Simulation summary

According to harmonic transition-state theory on optB88-vdW//rev-vdW-DF2, the reaction MoH2(EtCp)2* → MoH(EtCp)2* + H* on Mo(110) precovered with 9.1 NH per nm² (1.75 nm² cell) (remark: the same calculation in rev-vdW-DF2 missed its lab check on clean surfaces' barriers; the layer has a lower arrangement that the search missed; the barrier may be far too high, as the path may not begin at the reactant's lowest pose; may be too fast, as any rise to the separated fragments isn't counted) has a log10(reaction probability per collision from the gas) at 300 °C, site blocking by the layer ignored of 0.0.
At the harmonic transition-state theory on rev-vdW-DF2 level, the reaction NiCp(NO)* → Ni(NO)* + (Cp)* on Ni-terminated δ-Ni2Si(100) (axes b < a < c) precovered with 2.9 N(CH3)2 per nm² (1.05 nm² cell) (remark: this method missed its lab check on clean surfaces' barriers; the barrier may be too high, as the path starts above the reactants' lowest state; the layer rearranges into a higher form than its reference, and a lower one may exist; a lower path, on which other bonds change too, may exist; may be too fast, as any rise to the separated fragments isn't counted) shows a log10(reaction probability per collision from the gas) at 300 °C, site blocking by the layer ignored of 0.0.
At the harmonic transition-state theory on r²SCAN+rVV10//rev-vdW-DF2 level, the reaction AlH3(N(CH3)3)* → AlH3* + N(CH3)3* on Al-terminated Al3Ta(110) precovered with 17.9 Ta per nm² (1.4 nm² cell) (remark: the same calculation in rev-vdW-DF2 missed its lab check on clean surfaces' barriers; may be too fast, as any rise to the separated fragments isn't counted; further bonds break past the saddle) shows a log10 of the fraction of gas-phase collisions with the surface that lead to reaction at 300 °C of 0.0.
According to harmonic transition-state theory on RPBE//rev-vdW-DF2, the dissociation of adsorbed HCOOH into CHOH* and O* on Ru(10-15) carrying 0.6 p-cymene per nm² (1.69 nm² cell, cymene: p-cymene) (remark: the barrier may be far too high, as the path may not begin at the reactant's lowest pose; the search may have missed a lower arrangement of the layer; any barrier to entering the layer is left out) has a log10(reaction probability per collision from the gas) at 300 °C, site blocking by the layer ignored of -7.7.
According to harmonic transition-state theory on RPBE//rev-vdW-DF2, the reaction CH3OH* → CH3O* + H* on Ir(111) precovered with 9.7 O per nm² (1.03 nm² cell) (remark: the barrier may be too high, as the path starts above the reactants' lowest state; the layer rearranges into a higher form than its reference, and a lower one may exist; the search may have missed a lower arrangement of the layer) has a log10(reaction probability per collision from the gas) at 300 °C, site blocking by the layer ignored of -17.9.
According to harmonic transition-state theory on rev-vdW-DF2, the reaction Ru(acac)3* → Ru(acac)2* + acac* on Al-terminated RuAl(100) precovered with 1.9 CH3CH(CH2)CH3 per nm² (1.61 nm² cell, acac: acetylacetonate) (remark: this method missed its lab check on clean surfaces' barriers; a lower path may have been missed; any barrier to entering the layer is left out; no saddle, and the path may rise further; may be too fast, as any rise to the separated fragments isn't counted) has a log10(reaction probability per collision from the gas) at 300 °C, site blocking by the layer ignored of 0.0.
According to harmonic transition-state theory on RPBE//rev-vdW-DF2, the reaction Rh(CH2CHCHCH2)(Cp)* → Rh(CH2CHCCH2)(Cp)* + H* on Rh(211) precovered with 7.9 NH per nm² (1.78 nm² cell) (remark: may be too fast, as any rise to the separated fragments isn't counted) has a log10(reaction probability per collision from the gas) at 300 °C, site blocking by the layer ignored of -27.8.
At the harmonic transition-state theory on RPBE//rev-vdW-DF2 level, the reaction Si2Cl6* → 2 SiCl3* on Si-terminated Mo3Si(110) precovered with 5.9 Br per nm² (1.35 nm² cell) (remark: the layer rearranges into a higher form than its reference, and a lower one may exist; a lower path may have been missed; may be too fast, as any rise to the separated fragments isn't counted; further bonds break past the saddle) shows a log10(reaction probability per collision from the gas) at 300 °C, site blocking by the layer ignored of -42.1.
According to harmonic transition-state theory on r²SCAN+rVV10//rev-vdW-DF2, the reaction Ti(CH3)2Cp2* → Ti(CH3)2(Cp)* + (Cp)* on Si-terminated C54-TiSi2(111) precovered with 8.8 Si per nm² (1.82 nm² cell) (remark: the same calculation in rev-vdW-DF2 missed its lab check on clean surfaces' barriers; the search may have missed a lower arrangement of the layer; may be too fast, as any rise to the separated fragments isn't counted) has a log10 of the fraction of gas-phase collisions with the surface that lead to reaction at 300 °C of -9.4.
According to harmonic transition-state theory on RPBE//rev-vdW-DF2, the decomposition of AlH(CH3)2* to AlH(CH3)* + CH3* on Cl-covered Al/Sc-terminated Al3Sc(111) at 8.6 Cl/nm² (1.16 nm² cell) (remark: any barrier to entering the layer is left out) has a log10(reaction probability per collision from the gas) at 300 °C, site blocking by the layer ignored of -18.4.
According to harmonic transition-state theory on rev-vdW-DF2, the elementary step Al(CH3)2Cl* → Al(CH3)2* + Cl* on IrAl(110) (Al/Ir termination, F precoverage 9.8 nm⁻²) (1.02 nm² cell) (remark: this method missed its lab check on clean surfaces' barriers; the layer has a lower arrangement that the search missed; the saddle has no imaginary mode on a rigid slab; the surface itself rearranges; the layer rearranges into a higher form than its reference, and a lower one may exist; the search may have missed a lower arrangement of the layer; may include a further rebuilding of the surface; may be too fast, as any rise to the separated fragments isn't counted) has a log10(reaction probability per collision from the gas) at 300 °C, site blocking by the layer ignored of 0.0.
According to harmonic transition-state theory on rev-vdW-DF2, the reaction Sc(MeCp)3* → Sc(cyclo[C(CH2)CHCHCHCH])(MeCp)2* + H* on Sc/Si-terminated ScSi(010) (axes c < a < b) (remark: this method missed its lab check on barriers) has a log10 of the fraction of gas-phase collisions with the surface that lead to reaction at 300 °C of 0.0.